crystal; symmetry; system; theory; result
(001) NdPS surface; Pnma; S termination above S and Nd; r²SCAN; outer atoms move out from slab middle (S) 0.04 Å
TiCrC2; P63/mmc; (0001) surface, ending in half a plane of Cr over C; r²SCAN; outer atoms move out from slab middle (Cr) -0.31 Å
(100) RuSbTe surface; P21; SbTe termination above 2 Ru; r²SCAN; "outer atoms move out from slab middle (Te) -0.01 Å; outer atoms move out from slab middle (Sb) -0.20 Å"
(100) CuTe2I surface; P21/c; I termination above Cu; r2SCAN+rVV10; outer atoms move out from slab middle (I) 0.09 Å
(100) Ca4MgAu surface; F-43m; half a layer of Ca termination above Ca; r²SCAN; outer atoms move out from slab middle (Ca) -0.33 Å
(011) Cs2Au2SnS4 surface; Fddd; Cs termination above S; r2SCAN+rVV10; outer atoms move out from slab middle (Cs) -0.12 Å
(001) Y6S5 surface; C2/m; half a layer of S termination above 3 Y; r²SCAN; outer atoms move out from slab middle (S) -0.04 Å
MnPt8; I4/mmm; (110) surface, ending in 3 Pt over MnPt2; r²SCAN; outer atoms move out from slab middle (Pt) -0.06 Å